DFT results

[r2SCAN+U] LaAc3Cr4O12 (Pm): mean Bader charge (La) = 2.15 e, mean Bader charge (Cr) = 1.85 e, mean Bader charge (Ac) = 2.27 e, mean Bader charge (O) = -1.36 e
[r2SCAN] La2ZnIn3 (Fmmm): mean Bader charge (La) = 1.33 e, mean Bader charge (Zn) = -0.45 e, mean Bader charge (In) = -0.74 e
[r2SCAN+rVV10] tetragonal TmAgTe2: mean Bader charge (Ag) = 0.12 e, mean Bader charge (Tm) = 1.79 e, mean Bader charge (Te) = -0.96 e
[r2SCAN+rVV10] Y2PdTe3 (Pnma): mean Bader charge (Y) = 1.82 e, mean Bader charge (Pd) = -0.66 e, mean Bader charge (Te) = -1.00 e
[r2SCAN+rVV10] NaCmPo2 (R-3m): mean Bader charge (Na) = 0.85 e, mean Bader charge (Cm) = 1.58 e, mean Bader charge (Po) = -1.21 e
[r2SCAN] PtCuGa (C2/m): mean Bader charge (Pt) = -0.81 e, mean Bader charge (Cu) = 0.20 e, mean Bader charge (Ga) = 0.61 e
[r2SCAN] Cr4ZnGeC2 (P-6m2): mean Bader charge (Cr) = 1.06 e, mean Bader charge (Zn) = -0.43 e, mean Bader charge (Ge) = -0.62 e, mean Bader charge (C) = -1.60 e
[r2SCAN] CaY2Ni4Al2 (C2/m): mean Bader charge (Ca) = 1.36 e, mean Bader charge (Y) = 1.53 e, mean Bader charge (Ni) = -1.63 e, mean Bader charge (Al) = 1.04 e
[r2SCAN] Fe3Ni3Ir2 (Immm): mean Bader charge (Fe) = 0.47 e, mean Bader charge (Ni) = -0.13 e, mean Bader charge (Ir) = -0.51 e
[r2SCAN] Y3Ni2Ga4 (C2/m): mean Bader charge (Y) = 1.65 e, mean Bader charge (Ni) = -0.96 e, mean Bader charge (Ga) = -0.76 e
[r2SCAN] Ti2Pd4Pt (C2/m): mean Bader charge (Ti) = 1.55 e, mean Bader charge (Pd) = -0.57 e, mean Bader charge (Pt) = -0.84 e
[r2SCAN+rVV10] Al2SnOCl6 (P2_1/c): mean Bader charge (Al) = 2.50 e, mean Bader charge (Sn) = 1.35 e, mean Bader charge (O) = -1.73 e, mean Bader charge (Cl) = -0.77 e
[r2SCAN] Cs2CaZn2O4 (C2/m): mean Bader charge (Cs) = 0.81 e, mean Bader charge (Ca) = 1.55 e, mean Bader charge (Zn) = 1.17 e, mean Bader charge (O) = -1.37 e
[r2SCAN] Cu2HgO4 (I4_1/a): mean Bader charge (Cu) = 1.27 e, mean Bader charge (Hg) = 1.18 e, mean Bader charge (O) = -0.93 e
[r2SCAN] YNiAl2 (Pnma): mean Bader charge (Y) = 1.57 e, mean Bader charge (Ni) = -3.05 e, mean Bader charge (Al) = 0.74 e
[r2SCAN] Au2AgGe (Fm-3m): mean Bader charge (Au) = -0.34 e, mean Bader charge (Ag) = 0.26 e, mean Bader charge (Ge) = 0.43 e